Q: What does HSE06-D3(BJ)//r2SCAN+rVV10 give for the reaction O-H* + Ge2H6 → O-GeH2(GeH3)* + H2 on methylated amorphous SiO2 (a model of SiOCH), with 2.8 Si-CH3 and 1.4 OH per nm² (1.45 nm² cell) (remark: r2SCAN+rVV10 missed its lab check on barriers; one patch of a glass that a learned potential made; the slab may have a lower form)?
A: The activation barrier (from the adsorbed state) is 2.06 eV and the transition-state energy (relative to the separated reactants) is 1.46 eV.

Q: What does r2SCAN+rVV10 give for the reaction iPrOH → C3H7O* + H* (by C-H scission, on the surface's metal atoms; iPrOH = isopropanol) on clean (100)-oriented TiN surface (1.16 nm² cell) (remark: this method missed its lab check on barriers; its electronic state is in doubt)?
A: The activation barrier (from the adsorbed state) is 1.80 eV.

Q: What does PBE0-D3(BJ) on r2SCAN+rVV10 geometries give for the reaction Mg-O + H2O → Mg-OH + H-O of one molecule with one Mg-O bond in CaMgSi2O6 (amorphous) (at the bond with the lowest transition state found) (remark: barely checked against measurements; a learned potential made the glass; probably about 0.2 eV too low, to judge by coupled cluster on molecules; the search is unsure in glasses with a metal; the molecule may have easier ways to react; the attacked bond doesn't fully break; includes the molecule's move from another atom, where it may react more easily)?
A: The activation barrier (from the molecule's lowest state beside the bond) is 0.35 eV.

Task: estimate the rev-vdW-DF2//r2SCAN+rVV10 result for the reaction C4H10O3P* → C4H10O2P* + O* at a full inhibitor layer of butylphosphonic acid (bound by BuPO3H2 → PC4H10O3* + ½ H2; 5.9 per nm²) on clean Mo(110) (1.54 nm² cell) (remark: r2SCAN+rVV10 missed its lab check on layers' densities and losses; a structure isn't fully relaxed; other bonds change too).
Answer: activation barrier 1.44 eV

Q: What does r2SCAN+rVV10 give for the reaction Si-H* + SiMe3(NMe2) → Si-NMe2* + SiHMe3 (SiMe3(NMe2) = (dimethylamino)trimethylsilane) on β-Si3N4(0001) with 6.0 Si-H/nm² and 6.0 NH/nm² (1.50 nm² cell) (remark: this method missed its lab check on barriers)?
A: The activation barrier (from the adsorbed state) is 2.17 eV and the transition-state energy (relative to the separated reactants) is 1.61 eV.

Q: What does HSE06-D3(BJ)//r2SCAN+rVV10 give for the etch step (*Ge)(*Si)(*SiH)SiF + HF(g) + H2O(g) → (*Ge)(*SiH)SiF2 + *SiH + H2O(g) (HF breaking the Si-Si back bond, with H2O as the proton's relay; Ge in place of one of the site's Si neighbours) on Si(100)-(2×1), with one H on each dimer atom (1.18 nm² cell) (remark: r2SCAN+rVV10 missed its lab check on barriers; a higher saddle may lie on the way; the saddle covers only a later part of the step)?
A: The activation barrier (from the adsorbed state) is 1.29 eV and the transition-state energy (relative to the separated reactants) is 0.51 eV.

Task: estimate the RPBE//r2SCAN+rVV10 result for the reaction GeCl2(g) + H* → GeHCl2* (insertion in a surface bond) at a surface Ge atom next to Ge on H-covered Si(001)-2×1 (2.36 nm² cell) (remark: not checked against measurements).
Answer: activation barrier (from the adsorbed state) 1.00 eV, transition-state energy (relative to the separated reactants) 1.28 eV, reverse barrier 1.60 eV and overall barrier (largest rise from any state to a later one) 1.28 eV

Task: estimate the ωB97M-V//r2SCAN+rVV10 result for the ligand transfer F* + SiCl4 → Cl* + SiFCl3, which hands Cl to a top Hf atom (originally bonded to 5 F and 3 O; already with 2 Cl in place of as many F; already 2.8 Å from its original site) on fluorinated monoclinic HfO2(-111) surface at a F coverage of 18.3 nm⁻² (1.31 nm² cell) (remark: r2SCAN+rVV10 missed its lab check on barriers; a higher saddle may lie on the way; the barrier may be largely the molecule's release from another site; the starting surface has a lower form; the surface is metastable, as it has a lower form).
Answer: activation barrier (from the adsorbed state) 1.16 eV, transition-state energy (relative to the separated reactants) 0.45 eV, reverse barrier (from the adsorbed products) 1.52 eV and overall barrier (largest rise from any state to a later one, desorption included) 1.16 eV

Q: What does r2SCAN+rVV10 give for the reaction C (adatom) + Si (top layer) → C (top layer) + Si (adatom) (an adatom's exchange into the top layer) on clean Si(001)-2x1 with its in-plane lattice constant changed by −3.0% (2.22 nm² cell) (remark: not checked against measurements)?
A: The activation barrier is 1.12 eV and the reverse barrier is 1.62 eV.

Task: estimate the ωB97M-V//r2SCAN+rVV10 result for the ligand transfer F* + SiCl(CH3)3 → Cl* + SiF(CH3)3, which hands Cl to the added Al atom (originally bonded to 5 F) on α-AlF3 (01-12) surface with one additional AlF3 unit on it (1.92 nm² cell) (remark: r2SCAN+rVV10 missed its lab check on barriers; the barrier may be largely the molecule's release from another site).
Answer: activation barrier (from the adsorbed state) 1.83 eV, transition-state energy (relative to the separated reactants) 0.70 eV, reverse barrier (from the adsorbed products) 1.44 eV and overall barrier (largest rise from any state to a later one, desorption included) 1.83 eV

Q: What does ωB97M-V//r2SCAN+rVV10 give for the reaction OctSH → C8H17S* + H* (by S-H scission; OctSH = 1-octanethiol) on amorphous Al2O3 surface with an OH density of 7.2 nm⁻² (2.22 nm² cell) (remark: r2SCAN+rVV10 missed its lab check on barriers; one patch of a glass that a learned potential made; the slab has a lower form)?
A: The activation barrier (from the adsorbed state) is 0.84 eV and the transition-state energy (relative to the separated reactants) is -0.54 eV.

Task: estimate the RPBE//r2SCAN+rVV10 result for the reaction GaCl3(g) → GaCl2* + Cl* (dissociative adsorption) at the two atoms of one dimer (bare Ge and bare Ge) on otherwise Cl-terminated Ge(001)-(2×1) (2.56 nm² cell) (remark: r2SCAN+rVV10 missed its lab check on barriers; a higher saddle may lie on the way; a lower path may exist; the saddle covers only a later part of the step).
Answer: activation barrier (from the start of the path) -0.01 eV, transition-state energy (relative to the separated reactants) -0.40 eV and reverse barrier 0.14 eV

Q: What does rev-vdW-DF2//r2SCAN+rVV10 give for the reaction PH3(g) → PH2* + H* (dissociative adsorption) at the two atoms of one dimer (bare Si and bare Si) on clean Si(001)-2×1 having a lone arsenic atom in the subsurface position just under the site (2.36 nm² cell) (remark: r2SCAN+rVV10 missed its lab check on barriers)?
A: The activation barrier (from the adsorbed state) is 0.77 eV, the transition-state energy (relative to the separated reactants) is -0.33 eV and the reverse barrier is 1.63 eV.

Q: What does r2SCAN+rVV10 give for the reaction O-H* + Hf(NMe2)4 → O-Hf(NMe2)3* + HNMe2 (first ligand exchange) on hydroxylated monoclinic ZrO2(001) with 7.5 bridging OH/nm² (1.07 nm² cell) (remark: this method missed its lab check on barriers; no saddle was found; the barrier from the intact adsorbed state is unknown)?
A: The activation barrier (from the start of the path) is 0.00 eV and the overall barrier (largest rise from any state to a later one, desorption included) is 0.59 eV.

Task: estimate the HSE06-D3(BJ)//r2SCAN+rVV10 result for the reaction Cl(g) + H* → HCl(g) (abstraction by a radical) at a surface C atom at a step's edge on H-terminated 4H-SiC(0001) with bilayer steps (2.62 nm² cell) (remark: r2SCAN+rVV10 missed its lab check on barriers; a barrierless path may exist; a higher saddle may lie on the way; other bonds change too).
Answer: activation barrier (from the start of the path) 0.68 eV, transition-state energy (relative to the separated reactants) -0.26 eV, reverse barrier (from an intermediate) 0.49 eV and overall barrier (largest rise from any state to a later one, desorption included) 0.87 eV

Q: What does RPBE//r2SCAN+rVV10 give for the reaction Si(OH)(OtBu)3 → C12H27O4Si* + H* (by C-H scission; Si(OH)(OtBu)3 = tris(tert-butoxy)(hydroxy)silane) on bare W(110) (1.13 nm² cell) (remark: r2SCAN+rVV10 missed its lab check on barriers; crowded by its periodic images; the adsorbed molecule has a nearly broken bond)?
A: The activation barrier (from the adsorbed state) is 0.52 eV.

Q: What does HSE06-D3(BJ)//r2SCAN+rVV10 give for the reaction O-H* + RuO4 → O* and (RuO4·H)* on Cu2O(100) with 5.6 bridging OH/nm² (model of native copper oxide) (1.43 nm² cell) (remark: r2SCAN+rVV10 missed its lab check on barriers; an electron probably moves on adsorption; its electronic state is in doubt)?
A: The activation barrier (from the adsorbed state) is 0.61 eV.

Task: estimate the r2SCAN+rVV10 result for the reaction Zn(C2H5)2(g) + H* → ZnC2H5* + C2H6(g) (exchange with a surface group; the molecule's C atom bonds to the surface group's H atom, and the rest of the molecule stays on the surface) at a surface P atom on H-covered InP(001)-2×2 (one H on each dimer, 1.39 nm² cell) (remark: not checked against measurements).
Answer: activation barrier (from the adsorbed state) 0.97 eV, transition-state energy (relative to the separated reactants) 0.18 eV, reverse barrier (from the adsorbed products) 1.83 eV and overall barrier (largest rise from any state to a later one, desorption included) 0.97 eV